Nb2Hf2C3 [P-1], neutral C-site vacancy (V_C) (next to 3 Hf and 3 Nb), 35 atoms per supercell
functional: DFT (r2SCAN)
N(E) within ~0.4 eV of EF: 0.356 states/eV per atom

Ga2InTe4 [I-42m]
functional: AM05
N(E) within ~0.2 eV of EF: 0.345 states/eV per atom

Al10CuPtW4 [Fmmm]
functional: AM05
N(E) within ~0.4 eV of EF: 0.362 states/eV per atom

InGa3Al2N6 [P31m], (10-10) surface, 4.8 Å film
functional: DFT (r2SCAN)
surface energy γ: 2.2 J/m²

Ni2LaMgSi2 [P-3m1], (11-20) facet, 6.1 Å thick film
functional: DFT (r2SCAN)
computed VBM–CBM gap: 0.0 eV

K4InGa3S8 [P1]
functional: DFT (r2SCAN)
electron band mass: 0.40 mₑ

Ga2Ag3Au8 [Cmmm]
functional: DFT (r2SCAN)
lattice constant a: 7.831 Å
cell length b: 15.59 Å
cell length c: 4.004 Å

LaAs2 [P2_1/c], (001) facet, 10.2 Å thick film
functional: hybrid DFT (HSE06)
computed lowest direct band-gap energy E_dir: 0.929 eV